r²SCAN predicts that the point defect V<sub>Ti</sub><sup>0</sup> in TiRh<sub>4</sub>Zn<sub>2</sub>Al (P4/mmm, no. 123) (32-atom supercell, elemental reference states) has a defect formation energy of 4.53 eV.

r²SCAN predicts that the point defect V<sub>Hf</sub><sup>0</sup> (20-fold site) in Hf<sub>3</sub>Pd<sub>2</sub>Al<sub>7</sub> (C2/m, no. 12) (36-atom supercell, elemental reference states) has a defect formation energy of 3.47 eV.

GGA-PBEsol predicts that the point defect V<sub>Co</sub><sup>0</sup> in Rh<sub>4</sub>Co (I4/m, no. 87) (in the cobalt-rich limit, using a cell of 30 atoms) has a defect formation energy of 1.66 eV.

SevenNet-l3i5 (machine-learned potential) gives the point defect Ca<sub>Zn</sub><sup>0</sup> in Ca<sub>2</sub>ZnO<sub>3</sub> (Immm, no. 71) (30-atom supercell, elemental reference states) a defect formation energy of -3.38 eV.

HSE06 gives the point defect V<sub>Zr</sub><sup>0</sup> in Zr<sub>3</sub>RhGa<sub>5</sub> (P31m, no. 157) (27-atom supercell, elemental reference states) (remark: doubtful: it includes the strain energy of another functional's geometry) a defect formation energy of 2.67 eV.

HSE06 gives a neutral B interstitial in Mg3Ni4P4 (C2/m) (33-atom cell, from the pure elements) (remark: doubtful: it includes the strain energy of another functional's geometry) a defect formation energy of 1.62 eV.

WC predicts that the point defect H<sub>i</sub><sup>0</sup> in MgScRh<sub>4</sub> (F-43m, no. 216) (24-atom supercell, elemental reference states) (remark: doubtful: it includes the strain energy of another functional's geometry) has a defect formation energy of -0.10 eV.

LDA gives the point defect La<sub>i</sub><sup>0</sup> in La<sub>2</sub>Co<sub>2</sub>Si (R-3m, no. 166) (35-atom supercell, elemental reference states) (remark: doubtful: it includes the strain energy of another functional's geometry) a defect formation energy of 0.98 eV.